crystal; symmetry; case; theory; remark; result
monoclinic ZrO₂; -; As_O, O site surrounded by 3 Zr atoms averaging 2.09 Å away, m_tot(q = 0) = 1 μB, m_tot(q = -1) = 0 μB; r²SCAN; "it has rearranged away from the named sites; one charge is never the lowest (negative U)"; "generalised configuration coordinate offset ΔQ between the 0 and -1 charge states 2.09 amu^½ Å; ΔR_max between charge states 0 and -1 0.14 angstrom"
lone cadmium adatom on suspended monolayer 1H-MoSe₂ with one oxygen dopant replacing an Se atom of the upper face; -; at the highest point of the minimum-energy path through the sheet; r2SCAN+rVV10; -; "out-of-plane position relative to the sheet centre plane -0.39 angstrom; Bader charge of Cd 0.56 e; Hirshfeld magnetic moment of Cd 0.00 μ_B; total spin moment M_tot 0.0 μ_B; d_min(Cd–O) 2.22 angstrom; d_min(Cd–Se) 2.50 angstrom"
VN; P6̄m2; bismuth diffusion by exchange with a vacancy, at a V lattice site with a paired V vacancy, rich limits bounded by the pure elements or by spontaneously forming vacancies, no competing compounds included; r²SCAN; "this method missed its lab check; a structure wasn't relaxed in its final electronic state; diffusion in real samples may be far faster"; "activation energy for diffusion including vacancy formation in the vanadium-rich limit 6.52 eV; activation energy for diffusion including vacancy formation in the nitrogen-rich limit 3.81 eV"
HfZrO₄; Pc; W_Hf, polar orthorhombic phase, Hf and Zr in alternate (001) planes, charge -1, spin 3/2, about C1 symmetry, nucleus: Zr with 7 O at 2.05 to 2.24 Å, 3.41 Å from the atom with the most spin; DD-PBE0 on HSE06 geometries; "hardly checked against measurements for such a metal; the isotropic part is numerically unsure by about 3 MHz; the isotropic part lacks core polarization"; ⁹¹Zr isotropic hyperfine coupling constant -5.45 MHz